Simulation summary

formula & functional & interface energy [J/m²] \\
\hline
Zr$_2$Cu in contact with AlGaAs$_2$ (110) & r2SCAN meta-GGA & -0.61 \\
Er$_2$Pt in contact with AlN (0001) & r2SCAN meta-GGA & 1.26 \\
ScP in contact with Si (110) & r2SCAN meta-GGA & 1.01 \\
Zr3Si2 on Si(111), with segregated Te & r2SCAN meta-GGA & 0.96 \\
WB in contact with AlGaAs$_2$ (110) & r2SCAN meta-GGA & 1.99 \\
HfRu in contact with β-Ga$_2$O$_3$ (-201) & r2SCAN meta-GGA & -0.50 \\
LaGe in contact with Cd$_2$SeTe (110) & r2SCAN meta-GGA & -0.88 \\
VNi$_2$ in contact with 3C-SiC (110) & r2SCAN meta-GGA & 1.85 \\
Al on 6H-SiC(0001) & r2SCAN meta-GGA & 1.51 \\
Ta5B6 on 3C-SiC(110) & r2SCAN meta-GGA & 3.19 \\
YRh$_2$ in contact with GaN (000-1) & r2SCAN meta-GGA & 0.82 \\
Ru$_2$B$_3$ in contact with GaN (0001) & r2SCAN meta-GGA & 1.88 \\
YSi in contact with Ga$_2$AsSb (110) & r2SCAN meta-GGA & -0.42 \\
MgY in contact with In$_2$AsP (110) & r2SCAN meta-GGA & -2.26 \\
TiAl in contact with AlGaAs$_2$ (001) & r2SCAN meta-GGA & 0.35 \\
WB on AlGaSb2(001) & r2SCAN meta-GGA & 1.38 \\